First-principles data

r²SCAN+U run on Mn6O5F7 [C2] finished: net moment = 1.4 μB/atom
DFT (r2SCAN) run on orthorhombic Pd4CuGa [Cmmm, orthorhombic] finished: mean interband ε2 from 800 to 2500 nm = 32
r²SCAN+rVV10 run on orthorhombic Na5BiTe4 [Immm, orthorhombic] finished: mean electron mass = 0.28 m_e
DFT (r2SCAN) run on monoclinic Re3S4Br [P21/c, monoclinic] finished: mean electron mass = 2.30 m_e
DFT (r2SCAN) run on rhombohedral Y2Mg15Zn2 [R-3m, rhombohedral] finished: nearest neighbours (Zn–Zn) = 2.82 Å, nearest neighbours (Mg–Mg) = 2.89 Å, nearest neighbours (Y–Zn) = 3.39 Å
r²SCAN+rVV10 run on orthorhombic Sr4InSnN2 [Amm2, orthorhombic] finished: energy of formation = -0.7 eV/atom
DFT (r2SCAN) run on monoclinic La8CoRh2Pd [P2/m, monoclinic] finished: field gradient Vzz (Pd) = 11.8 ×10²¹ V/m², field gradient's asymmetry (Pd) = 0.85, quadrupole coupling size (Pd) = 188 MHz, highest NQR line (Pd) = 51.0 MHz
DFT (r2SCAN) run on tetragonal Nb2WMn [P4/mmm, tetragonal] finished: interband ε2 (3 eV) = 20, interband ε2 (5 eV) = 16
r²SCAN+rVV10 run on triclinic CdH10C8O12 [P-1, triclinic] finished: electron mass (along a) = 1.1 m_e, electron mass (at 6° from the normal to the ac plane) = 43 m_e
r²SCAN+rVV10 run on orthorhombic CsCeFeSe3 [Cmcm, orthorhombic] finished: volume = 31 Å³/atom
r²SCAN+rVV10 shifted to the HSE06 gap run on K2LiScP2 [Ibam] finished: refractive index at long wavelengths = 2.39, electronic permittivity = 5.69, refractive index at 589 nm = 2.69, birefringence at long wavelengths = 0.219, birefringence at 589 nm = 0.403, onset of direct absorption at 1 per μm = 2.49 eV
DFT (r2SCAN) run on tetragonal Ti4FeSi [P4/mcc, tetragonal] finished: energy of formation = -0.3 eV/atom